{"compound": "HfMn2Ga5", "space_group": "C2/m, No. 12", "system": "Ta_Hf, 1 in 4", "method": "PBEsol+DMFT", "largest paramagnetic-state d-shell local moment at long times [Bohr magnetons]": 2.767, "largest equal-time local magnetic moment of any d shell [Bohr magnetons]": 3.117}